Calculated properties

Formula, Symmetry, Method, Theoretical electronic band gap [eV]
Zr4CoGa, P4/mcc, r²SCAN, 0.00
BaYCuTe2S, Cmcm, HSE06, 1.24